{"compound": "tungsten hemicarbide", "space_group": "P-31m", "system": "migration of the H interstitial, [001] direction, where diffusion is slowest, tunnelling not included", "method": "PBEsol + harmonic transition-state theory on rescaled r2SCAN geometries and vibrations", "remark": "not checked against measurements; most of the impurity would be trapped at vacancies, so a measured diffusivity would be lower; reaching this path from the most stable site may cost more", "log10 diffusivity (m²/s, T = 100 °C)": -21.1, "log10 diffusivity (m²/s, T = 400 °C)": -14.6, "log10 diffusivity (m²/s, T = 800 °C)": -11.7, "diffusion Ea (local Arrhenius slope, 400 °C) [eV]": 1.06, "base-10 logarithm of the Arrhenius prefactor for diffusion in m²/s at 400 °C": -6.6}
{"compound": "copper dialuminide", "space_group": "I4/mcm", "system": "migration of the Ar interstitial, slowest diffusion direction, parallel to the (001) plane", "method": "r2SCAN + harmonic transition-state theory", "remark": "not checked against measurements; the small cell strains the interstitial, raising its energy; the small cell strains the saddle, raising its energy; one saddle of the network is mostly a move of host atoms, with an assumed prefactor; most of the impurity would be trapped at vacancies, so a measured diffusivity would be lower", "log10 diffusivity (m²/s, T = 100 °C)": -33.2, "log10 diffusivity (m²/s, T = 400 °C)": -21.3, "log10 diffusivity (m²/s, T = 800 °C)": -15.9, "diffusion Ea (local Arrhenius slope, 400 °C) [eV]": 1.97, "base-10 logarithm of the Arrhenius prefactor for diffusion in m²/s at 400 °C": -6.6}
{"compound": "platinum dialuminide", "space_group": "Fm-3m", "system": "migration of the F interstitial", "method": "r2SCAN + harmonic transition-state theory", "remark": "not checked against measurements; a lower, broken-up form of the interstitial isn't counted; one hop wasn't confirmed by a DFT saddle, so a barrier may be higher; in at least one functional the barrier is too small to resolve", "log10 diffusivity (m²/s, T = 100 °C)": -11.2, "log10 diffusivity (m²/s, T = 400 °C)": -9.5, "log10 diffusivity (m²/s, T = 800 °C)": -8.7, "diffusion Ea (local Arrhenius slope, 400 °C) [eV]": 0.29, "base-10 logarithm of the Arrhenius prefactor for diffusion in m²/s at 400 °C": -7.3}
{"compound": "titanium disilicide", "space_group": "Fddd", "system": "migration of the Br interstitial, bromine resides on the site of the silicon atom it pushes out, cell with a shortest and c longest, [010] direction, the slowest", "method": "r2SCAN + harmonic transition-state theory", "remark": "not checked against measurements; the small cell strains the saddle, raising its energy; most of the impurity would be trapped at vacancies, so a measured diffusivity would be lower", "log10 diffusivity (m²/s, T = 100 °C)": -39.4, "log10 diffusivity (m²/s, T = 400 °C)": -25.1, "log10 diffusivity (m²/s, T = 800 °C)": -18.5, "diffusion Ea (local Arrhenius slope, 400 °C) [eV]": 2.37, "base-10 logarithm of the Arrhenius prefactor for diffusion in m²/s at 400 °C": -7.4}
{"compound": "added oxygen atom in amorphous WSi2", "system": "mean of per-cell values, not corrected for tunneling", "method": "PBEsol + harmonic transition-state theory on rescaled r2SCAN geometries and vibrations", "remark": "not checked against measurements; the glass itself settled at a site, which makes this unsure; for H in metallic glasses such barriers are mostly above the measured ones; a learned potential made the glass; may be off by several orders of magnitude", "base-10 logarithm of the diffusivity in m²/s at 25 °C": -45.1, "base-10 logarithm of the diffusivity in m²/s at 100 °C": -37.4, "base-10 logarithm of the diffusivity in m²/s at 400 °C": -23.7}
{"compound": "nickel monosilicide", "space_group": "Pnma", "system": "migration of the F interstitial, F displaces a lattice Si atom and takes its site en route, slowest direction [100]", "method": "r2SCAN + harmonic transition-state theory", "remark": "not checked against measurements; most of the impurity would be trapped at vacancies, so a measured diffusivity would be lower", "log10 diffusivity (m²/s, T = 100 °C)": -17.4, "log10 diffusivity (m²/s, T = 400 °C)": -12.6, "log10 diffusivity (m²/s, T = 800 °C)": -10.4, "diffusion Ea (local Arrhenius slope, 400 °C) [eV]": 0.79, "base-10 logarithm of the Arrhenius prefactor for diffusion in m²/s at 400 °C": -6.7}
{"compound": "cobalt monosilicide", "space_group": "P2_13", "system": "migration of the F interstitial", "method": "r2SCAN + harmonic transition-state theory", "remark": "not checked against measurements; most of the impurity would be trapped at vacancies, so a measured diffusivity would be lower", "log10 diffusivity (m²/s, T = 100 °C)": -14.8, "log10 diffusivity (m²/s, T = 400 °C)": -11.0, "log10 diffusivity (m²/s, T = 800 °C)": -9.2, "diffusion Ea (local Arrhenius slope, 400 °C) [eV]": 0.64, "base-10 logarithm of the Arrhenius prefactor for diffusion in m²/s at 400 °C": -6.2}
{"compound": "molybdenum hemicarbide", "space_group": "Pbcn", "system": "migration of the H interstitial, without tunneling correction, fastest diffusion direction [001]", "method": "r2SCAN + harmonic transition-state theory", "remark": "not checked against measurements", "log10 diffusivity (m²/s, T = 100 °C)": -14.5, "log10 diffusivity (m²/s, T = 400 °C)": -10.8, "log10 diffusivity (m²/s, T = 800 °C)": -9.1, "diffusion Ea (local Arrhenius slope, 400 °C) [eV]": 0.60, "base-10 logarithm of the Arrhenius prefactor for diffusion in m²/s at 400 °C": -6.3}
{"compound": "added carbon atom in amorphous TaN", "system": "mean of per-cell values, not corrected for tunneling", "method": "PBEsol + harmonic transition-state theory on rescaled r2SCAN geometries and vibrations", "remark": "not checked against measurements; a most stable site has a host atom moved to another place, and a lower one may have been missed; leaves out a cell with no converged saddle; for H in metallic glasses such barriers are mostly above the measured ones; a learned potential made the glass; may be off by several orders of magnitude", "base-10 logarithm of the diffusivity in m²/s at 25 °C": -67.3, "base-10 logarithm of the diffusivity in m²/s at 100 °C": -55.1, "base-10 logarithm of the diffusivity in m²/s at 400 °C": -33.4}
{"compound": "gold", "space_group": "Fm-3m", "system": "migration of the H interstitial, over-barrier hopping only", "method": "RPBE + harmonic transition-state theory on rescaled r2SCAN geometries and vibrations", "remark": "the same calculation in r2SCAN missed its lab check on activation energies", "log10 diffusivity (m²/s, T = 100 °C)": -8.1, "log10 diffusivity (m²/s, T = 400 °C)": -7.5, "log10 diffusivity (m²/s, T = 800 °C)": -7.4, "diffusion Ea (local Arrhenius slope, 400 °C) [eV]": 0.08, "base-10 logarithm of the Arrhenius prefactor for diffusion in m²/s at 400 °C": -7.0}
{"compound": "RhAl", "space_group": "Pm-3m", "system": "Cl migration by the interstitial mechanism", "method": "PBEsol + harmonic transition-state theory on rescaled r2SCAN geometries and vibrations", "remark": "not checked against measurements; the small cell strains the interstitial, raising its energy; the small cell strains the saddle, raising its energy; most of the impurity would be trapped at vacancies, so a measured diffusivity would be lower", "log10 diffusivity (m²/s, T = 100 °C)": -11.9, "log10 diffusivity (m²/s, T = 400 °C)": -9.7, "log10 diffusivity (m²/s, T = 800 °C)": -8.7, "diffusion Ea (local Arrhenius slope, 400 °C) [eV]": 0.37, "base-10 logarithm of the Arrhenius prefactor for diffusion in m²/s at 400 °C": -6.9}
{"compound": "scandium trialuminide", "space_group": "Pm-3m", "system": "migration of the B interstitial", "method": "RPBE + harmonic transition-state theory on rescaled r2SCAN geometries and vibrations", "remark": "not checked against measurements", "log10 diffusivity (m²/s, T = 100 °C)": -26.8, "log10 diffusivity (m²/s, T = 400 °C)": -17.5, "log10 diffusivity (m²/s, T = 800 °C)": -13.2, "diffusion Ea (local Arrhenius slope, 400 °C) [eV]": 1.55, "base-10 logarithm of the Arrhenius prefactor for diffusion in m²/s at 400 °C": -5.9}
{"compound": "pentatitanium trisilicide", "space_group": "P6_3/mcm", "system": "migration of the O interstitial, slowest diffusion direction, parallel to the (001) plane", "method": "r2SCAN+rVV10 + harmonic transition-state theory on rescaled r2SCAN geometries and vibrations", "remark": "not checked against measurements", "log10 diffusivity (m²/s, T = 100 °C)": -71.3, "log10 diffusivity (m²/s, T = 400 °C)": -42.0, "log10 diffusivity (m²/s, T = 800 °C)": -28.4, "diffusion Ea (local Arrhenius slope, 400 °C) [eV]": 4.87, "base-10 logarithm of the Arrhenius prefactor for diffusion in m²/s at 400 °C": -5.5}
{"compound": "titanium trialuminide", "space_group": "I4/mmm", "system": "migration of the B interstitial, direction of minimum diffusion coefficient: [001]", "method": "RPBE + harmonic transition-state theory on rescaled r2SCAN geometries and vibrations", "remark": "not checked against measurements", "log10 diffusivity (m²/s, T = 100 °C)": -29.4, "log10 diffusivity (m²/s, T = 400 °C)": -18.5, "log10 diffusivity (m²/s, T = 800 °C)": -13.5, "diffusion Ea (local Arrhenius slope, 400 °C) [eV]": 1.81, "base-10 logarithm of the Arrhenius prefactor for diffusion in m²/s at 400 °C": -5.0}
{"compound": "titanium", "space_group": "P6_3/mmc", "system": "migration of the C interstitial, in the (001) plane, along the fastest axis", "method": "RPBE + harmonic transition-state theory on rescaled r2SCAN geometries and vibrations", "remark": "the same calculation in r2SCAN missed its lab check on diffusivities", "log10 diffusivity (m²/s, T = 100 °C)": -30.8, "log10 diffusivity (m²/s, T = 400 °C)": -19.7, "log10 diffusivity (m²/s, T = 800 °C)": -14.6, "diffusion Ea (local Arrhenius slope, 400 °C) [eV]": 1.84, "base-10 logarithm of the Arrhenius prefactor for diffusion in m²/s at 400 °C": -5.9}
{"compound": "hafnium(III) nitride", "space_group": "Fm-3m", "system": "migration of the F interstitial", "method": "RPBE + harmonic transition-state theory on rescaled r2SCAN geometries and vibrations", "remark": "not checked against measurements; most of the impurity would be trapped at vacancies, so a measured diffusivity would be lower", "log10 diffusivity (m²/s, T = 100 °C)": -27.8, "log10 diffusivity (m²/s, T = 400 °C)": -18.2, "log10 diffusivity (m²/s, T = 800 °C)": -13.7, "diffusion Ea (local Arrhenius slope, 400 °C) [eV]": 1.61, "base-10 logarithm of the Arrhenius prefactor for diffusion in m²/s at 400 °C": -6.1}